Simulation summary

With HSE, we obtain for NbCo3NiAg (R3m) a magnetic moment per atom of 0.8 μ_B/atom.
With GGA-PBEsol, we obtain for a (100) surface slab of CaCo4As2 (~14 Å thick, indexed on the ordered crystal's axes, outermost As replaced by Bi) (remark: doubtful) a magnetic moment per atom of 0.3 μ_B/atom.
With r2SCAN+rVV10, we obtain for a sheet of YFeF6 (C2/m) (2 layers) a magnetic moment per atom of 0.6 μ_B/atom.
Calculations on the (111) surface plane of K2VBr6 (Fm-3m) (11.7-Å-thick slab) with r²SCAN yield a magnetic moment per atom of 0.1 μ_B/atom.
With r2SCAN+rVV10, we obtain for CoPt3Cu4 (P-1) a magnetic moment per atom of 0.3 μ_B/atom.
Calculations on Ce6Ge3Br4Cl2 (C2/m) with rev-vdW-DF2 yield a magnetic moment per atom of 0.4 μ_B/atom.
With r2SCAN+rVV10, we obtain for the (110) surface plane of HfCoNiGa (F-43m) (4.2-Å-thick slab) a magnetic moment per atom of 0.2 μ_B/atom.
Calculations on the (11-20) surface plane of CoPd (P-6m2) (6.6-Å-thick slab) with GAM yield a magnetic moment per atom of 1.1 μ_B/atom.
Calculations on the (311) surface plane of gamma′-TaCo3 (6.5-Å-thick slab) with optB88-vdW yield a magnetic moment per atom of 0.6 μ_B/atom.
Calculations on the (11-20) surface plane of NiAgCu3 (R3m) (5.2-Å-thick slab) with r2SCAN+rVV10 yield a magnetic moment per atom of 0.1 μ_B/atom.
With LDA, we obtain for the (100) surface plane of PuCu2Si2 (I4/mmm) (5.9-Å-thick slab) (remark: not the ground state) a magnetic moment per atom of 1.1 μ_B/atom.
Measurements on Fe0.4Ni0.6 (alloy, Fm-3m) find a saturation moment per atom of 1.45 μB. Calculations on Fe2Ni3 (C2/m) with GGA-PBEsol yield a magnetic moment per atom of 1.4 μ_B/atom.
With r2SCAN+rVV10, we obtain for the (100) surface plane of Co3Ni (Pmmn) (11.9-Å-thick slab) a magnetic moment per atom of 1.5 μ_B/atom.
With r²SCAN, we obtain for the (11-20) surface plane of LaMnSbO6 (P312) (5.1-Å-thick slab) a magnetic moment per atom of 0.3 μ_B/atom.
With r²SCAN, we obtain for the (100) surface plane of Tb2Pd2In (P4/mbm) (3.8-Å-thick slab) (remark: doubtful: the cell isn't fully relaxed) a magnetic moment per atom of 2.5 μ_B/atom.
Calculations on TiAgIn (C2/m) with LDA yield a magnetic moment per atom of 0.1 μ_B/atom.